Within r2SCAN+rVV10//rev-vdW-DF2, decomposition of adsorbed Si(CH₃)₂ to adsorbed SiCH₃ and adsorbed CH₃ on the Cu(111) surface (remark: the same calculation in rev-vdW-DF2 missed its lab check) is found to have an activation barrier relative to the adsorbed reactant of 0.99 eV.

wz-GaN with a cation-site Sc concentration of 33.3% ((0001) film at -3% biaxial strain, one quasi-random Ga32Sc16N48 cell) was studied in LDA (remark: not checked against measurements), where its a lattice parameter equals 3.172 Å and its cell parameter c equals 5.301 Å.

O in an interstitial position in trinickel silicide (No. 221) (most stable site, O next to 1 Si and 3 Ni) was studied in r²SCAN (remark: rough, from a coarse k-mesh), where its relaxation volume equals 11.9 Å³.

An O atom (bonded to 2 In and 1 Ga at 1.84 to 2.24 Å) in amorphous ternary oxide containing indium and gallium in a mole ratio of 2 to 1 (defect-free, quenched sample 1) was studied in r²SCAN (remark: such values missed their lab check; a learned potential made the glass), where its ¹⁷O quadrupolar coupling constant C_Q equals 4.34 MHz and its EFG asymmetry parameter η equals 0.68.

Within r2SCAN+rVV10, acetic acid adsorbed on Mo(110), with half a layer of O in threefold hollows (2×1) (coverage 0.89 per nm², intact) is found to have a deformation energy of the substrate of 0.15 eV, an adsorbate strain energy (distortion/interaction analysis) of 0.34 eV, an adsorbate-surface interaction energy E_int at the adsorbed geometry of -1.97 eV and a nonlocal dispersion contribution to the adsorption energy of -0.35 eV.

A C atom (in C2H4O2; bonded to 2 O and C, and to Si of the surface) of reacted acetic acid (inserted into a surface Si-Si bond) on Si(100)-(2×1), with one NH2 and one H on each dimer, and every NH2 on the same side of the row (coverage 0.85 per nm²) was studied in PBEsol ΔSCF on r2SCAN+rVV10 geometries (remark: other products may be lower), where its C 1s XPS binding energy referred to the vacuum level of the surface before adsorption and calibrated to a single measured peak equals 291.37 eV.

the aqueous cleavage of the In-Sb bond of In(OH)2(H2O)-SbH2 (a cluster model of InSb) by H3PO4 (3 further explicit waters, etchant at 1 mol/L, a path on which the metal first binds the new group) was studied in ωB97M-V/C-PCM//B3LYP-D4 (remark: this method missed its lab check; the metal has fewer neighbors than in many solids, so may react far more easily than its film; the metal may hold too few waters; ωB97M-V's barriers on metals are below measured ones), where its Gibbs free energy of activation ΔG‡ at 25 °C for the greatest climb from the reactants or any previously reached minimum equals 138.9 kJ/mol and its base-10 logarithm of the per-bond Eyring rate in s⁻¹ at 25 °C and an etchant concentration of 1 mol L⁻¹ equals -11.5.

An In atom (neighbours O at 2.01, 2.04, 2.12, 2.23 and 2.31 Å; nearest metal In at 3.27 Å; 2.28 Å from the defect) at an O vacancy (charge +1; the missing O was bonded to 3 In; nearest metals In at 2.0 Å, In at 2.1 Å, In at 2.3 Å, In at 3.3 Å and Ga at 3.6 Å) in amorphous InGaZnO_x (In/Ga/Zn molar ratio 3/1/1) was studied in LAK on r2SCAN geometries (remark: a learned potential made the glass; it may ionize in a larger cell; this form is never the stable one in HSE06), where its site-projected s spin magnetisation (PAW sphere) equals 0.004 electrons, its l = 1 projected spin population in the atom's PAW augmentation sphere equals 0.001 electrons and its d spin density integrated over the atom's PAW sphere equals 0.003 electrons.

A Ga atom (bonded to 5 O; 2.78 Å from the defect) at interstitial H (charge +1; as a hydroxyl; nearest metals Ga at 2.4 Å, Ga at 2.5 Å, Ga at 2.8 Å, Ga at 2.8 Å and In at 3.2 Å) in amorphous InGaZnO_x (In/Ga/Zn molar ratio 2/3/1) was studied in LAK on r2SCAN geometries (remark: such values missed their lab check; a learned potential made the glass), where its ⁷¹Ga quadrupole coupling constant (C_Q) equals 13.6 MHz.

Within PBEsol, Lu-doped rocksalt AlN with 8.33% of the cation sites substituted (stress-free, one quasi-random Al44Lu4N48 cell) (remark: the same calculation in r2SCAN+rVV10 missed its lab check) is found to have an energy above the wurtzite phase of 213.6 meV per formula unit.

interstitial molecular O₂ in amorphous In-Ga-Zn-O with In:Ga:Zn of 1:2:1 (charge 0, as a triplet O2 molecule, with O bonded to Zn at 2.37 Å, and O bonded to no metal) was studied in r²SCAN (remark: a learned potential made the glass), where its O–O bond distance equals 1.211 Å, its highest harmonic vibrational frequency of the defect atoms (host fixed) equals 1529 cm⁻¹ and its Bader charge averaged over those O atoms equals -0.07 e.

Within ωB97X-D3(BJ), the gas-phase oxidative addition Ru(PhEt) + CH3CH2I → Ru(C2H5)(PhEt)I (PhEt: ethylbenzene) is found to have a product C-I distance for the bond that was broken of 3.28 Å, a Mayer bond order (MBO) of the cleaved C–I bond in the product of 0.00, a Ru–C internuclear separation for the product's new bond of 2.05 Å, a product Mayer bond order for the newly created Ru–C bond of 0.92, a Ru–I internuclear separation for the product's new bond of 2.66 Å and a product Mayer bond order for the newly created Ru–I bond of 0.85.

Within rev-vdW-DF2//r2SCAN+rVV10, the etch step (*O)SiF3 + HCl(g) + H2O(g) → *OH + H2O(g) + SiClF3(g) (HCl breaking the last Si-O back bond, with H2O as the proton's relay; once the site has reacted with 1 HF) on OH-terminated α-quartz SiO₂(0001) (geminal silanols, 9.7 OH/nm²) (1.44 nm² cell) (remark: not checked against measurements; a proton is already shared or passed in the adsorbed state) is found to have an energy change on co-adsorbing the two unreacted molecules (negative means bound) of -0.97 eV.

Within r²SCAN, CaNiGe (No. 129) (r2SCAN structure) is found to have a product of bulk resistivity and electron mean free path for current along a, with constant mean free path of 9.34 ×10⁻¹⁶ Ω m², a ρ₀λ product along c (constant mean free path approximation) of 29.7 ×10⁻¹⁶ Ω m² and a resistivity × mean free path (constant MFP, based on direction-averaged conductivity) of 12.1 ×10⁻¹⁶ Ω m².

The reaction OH* + aniline → NHPh* + H2O on GaN(0001), with OH on three in four of the top Ga atoms and H2O on the rest (1.05 nm² cell) was studied in rev-vdW-DF2//r2SCAN+rVV10 (remark: r2SCAN+rVV10 missed its lab check on barriers; other bonds change too; the polar slab has an unscreened field; the slab has a lower form), where its activation barrier relative to the adsorbed state equals 1.19 eV and its apparent barrier (transition state vs. separated reactants) equals 0.52 eV.

Within r2SCAN-D4//ωB97X-D3(BJ), the gas-phase electron-impact dissociative ionization Co(NO) + e⁻ → Co⁺ + NO + 2e⁻ (remark: not checked against measurements; a ground state's spin is unsure; lacks the spin-orbit correction) is found to have a 0 K thermochemical limit for the reaction of 9.83 eV.

A surface Ti atom (bonded to 6 Si, and to 5 C of the adsorbate; 0.5 Å above the adsorbate-free surface's top heavy atom) beside intact adsorbed Pt(MeCp)Me3 on clean C54-TiSi₂(001) (coverage 0.64 per nm²) was studied in r2SCAN+rVV10 (remark: the thin slab distorts; the surface is metastable, as it has a lower form; partly dissociated, with a bond stretched by over 18%; at best metastable, as a reacted form is lower), where its minimum Ti–Si bond length equals 2.67 Å, its max. Ti-Si bond distance equals 2.89 Å, its length of the shortest titanium–carbon bond to the adsorbate equals 2.42 Å and its longest surface–adsorbate Ti–C bond equals 2.52 Å.

Within rev-vdW-DF2, an ordered monolayer of the sulfonic acid C12H26O3S (R-SO3H → RSO3* + ½ H2, R = dodecyl) on bare (100)-oriented TiN surface (3.2 molecules per nm², 2 per cell) (remark: not checked against measurements) is found to have a ΔE_rxn per molecule (vs uncoated surface + gas, negative if favourable) of -3.60 eV, an energy change per unit area on reaction of the gas with the uncoated surface (negative if energy is released) of -11.5 eV/nm² and a surface work function prior to functionalisation of 3.18 eV.

one Co atom on free-standing monolayer 1T-PtSe2 with one Se vacancy in the upper face was studied in RPBE on r2SCAN+rVV10 geometries (remark: the same calculation in r2SCAN+rVV10 missed its lab check), where its binding energy at the most stable site, relative to the free atom (positive = bound) equals 3.41 eV, its transition-state energy relative to the isolated atom, for passage through the sheet equals -1.72 eV, its energy of the most strongly bound site measured from the adatom state on the pristine sheet equals -1.73 eV and its transition-state energy for passing through the sheet, relative to an adatom on the pristine sheet equals -0.03 eV.

Within r²SCAN, an O atom (bonded to 1 In, 1 Ga and 2 Zn; 2.87 Å from the defect) at an O vacancy (charge 0; the missing O was bonded to 1 In, 2 Ga and 1 Zn; nearest metals Ga at 1.6 Å, In at 2.1 Å, Ga at 2.2 Å, Zn at 2.5 Å and Ga at 2.9 Å) in amorphous InGaZnO₄ with a low mass density of 4.75 g cm⁻³ (remark: such values missed their lab check; a learned potential made the glass) is found to have a ¹⁷O quadrupolar coupling constant C_Q of 2.67 MHz and an EFG asymmetry parameter η of 0.47.

Within r2SCAN ΔSCF, a missing Si atom in sinoite (disilicon dinitride oxide) (charge 0, atom: O with 1 Si at 1.56 Å, 2.5 Å from the defect) (remark: such values missed their lab check) is found to have an O 1s core-level shift relative to the perfect crystal of -3.77 eV, an initial-state O 1s binding-energy shift with respect to the pristine crystal of -3.03 eV and a final-state relaxation contribution to the O 1s BE shift from the perfect-lattice value of -0.74 eV.

gaseous N2O (name: nitrous oxide) was studied in ωB97M-V without VV10//ωB97X-D3(BJ), where its net dipole moment equals 0.18 D and its mean static electronic polarizability ⟨α⟩ equals 2.88 Å³.

Within rev-vdW-DF2, SiClI2 adsorbed on Ni-terminated δ-Ni2Si(100) (axes b < a < c) (remark: a bond is so stretched that an adsorbate may be little more than its pieces; some starts fell apart, so it may be short-lived) is found to have a shortest Si-Ni distance (adsorbate Si, surface Ni) of 2.16 Å, a shortest I-Ni distance (adsorbate I, surface Ni) of 2.58 Å, an intramolecular Cl–Si bond length of the adsorbed species of 2.08 Å and an intramolecular Si–I bond length of the adsorbed species of 2.62 Å.

A Cl atom (in CH3Cl2Si; bonded to Si, and to Si of the surface) of reacted SiMeCl3 (split into CH3Cl2Si (on Co and Si) and Cl (on Co and Si)) on (111)-oriented CoSi₂ with a bare surface ending in the atomic planes Si, Co, Si (coverage 0.91 per nm²) was studied in RPBE ΔSCF on r2SCAN+rVV10 geometries (remark: not checked against measurements; other products may be lower), where its core-level Cl 2p3/2 binding-energy shift (relative to Cl bonded to Si in gaseous SiMeCl3, after adding the adsorbate-free surface's work function) equals -2.11 eV.